Simulation summary

Task: estimate the BEEF-vdW result for YScN₂ [C2/m].
Answer: average volume per atom 13.3 Å^3/atom

Task: estimate the SevenNet-l3i5+D3(BJ) (machine-learned potential) result for GdFClI [R3m].
Answer: average volume per atom 25.0 Å^3/atom